Calculated properties

| Compound | Space group | Case | Functional | Result | lab value |
|---|---|---|---|---|---|
| TiNbGe2 | P2/m, no. 10 | in the unit cell of HfTiGe2 | DFT-r2SCAN | electrical resistivity at 300 K 50 uOhm cm | - |
| 1T-hafnium diselenide | P-3m1, no. 164 | -3.6% (0001) biaxial strain, out-of-plane dimension fixed | TASK | calculated bandgap energy 0.7 eV | unstrained HfSe2 (P-3m1): band gap 1.13 eV |